Simulation summary

| compound | space group | theory | result |
|---|---|---|---|
| Eu2CrTaO6 | Fm-3m | HSE06 | maximum local magnetic moment 6.86 Bohr magnetons; spontaneous magnetization 1.05 T; energy of the lowest non-ferromagnetic order relative to the ferromagnetic state -20 meV per magnetic atom |
| FeTl2Se2 | C2/m | r2SCAN | maximum local magnetic moment 3.31 Bohr magnetons; spontaneous magnetization 0.00 T; energy of the lowest non-ferromagnetic order relative to the ferromagnetic state -17 meV per magnetic atom |
| MnEuSi | P63/mmc | r2SCAN | maximum local magnetic moment 6.76 Bohr magnetons; spontaneous magnetization 0.00 T; absolute value of the spin polarization at EF 0.0 %; energy of the lowest non-ferromagnetic order relative to the ferromagnetic state -62 meV per magnetic atom |
| In2Pt4Eu3 | C2/c | PBE | maximum local magnetic moment 6.68 Bohr magnetons; spontaneous magnetization 1.16 T; absolute value of the spin polarization at EF 55 %; energy of the lowest non-ferromagnetic order relative to the ferromagnetic state 4 meV per magnetic atom |
| Mn4Li6Sb5 | I-4 | r2SCAN | maximum local magnetic moment 4.40 Bohr magnetons; spontaneous magnetization 0.65 T; absolute value of the spin polarization at EF 100 %; energy of the lowest non-ferromagnetic order relative to the ferromagnetic state 28 meV per magnetic atom |
| Fe6Rh9Sn5 | I-4 | PBE | maximum local magnetic moment 3.13 Bohr magnetons; spontaneous magnetization 0.79 T; absolute value of the spin polarization at EF 31 %; energy of the lowest non-ferromagnetic order relative to the ferromagnetic state 62 meV per magnetic atom |
| Fe2P2O7 | P-1 | r2SCAN+U | maximum local magnetic moment 3.43 Bohr magnetons; spontaneous magnetization 0.00 T; energy of the lowest non-ferromagnetic order relative to the ferromagnetic state -3 meV per magnetic atom |
| CrScN2 | R-3m | r2SCAN+rVV10 | maximum local magnetic moment 2.30 Bohr magnetons; spontaneous magnetization 0.00 T; energy of the lowest non-ferromagnetic order relative to the ferromagnetic state -142 meV per magnetic atom |